{"formula": "Ru", "sg": "P63/mmc", "case": "ordered substitutional alloy with Ni occupying 1/16 of the Ru sites, charge-neutral Ru15Ni cell with P-6m2 symmetry", "xc": "RPBE", "mean a-axis lattice parameter in terms of the host cell [Å]": 2.726, "mean cell parameter c, normalised to the host cell [Å]": 4.296}
{"formula": "W", "sg": "Im-3m", "case": "ordered substitutional alloy with Ag occupying 1/16 of the W sites, neutral W15Ag supercell, space group Pm-3m", "xc": "RPBE", "mean a-axis lattice parameter in terms of the host cell [Å]": 3.202}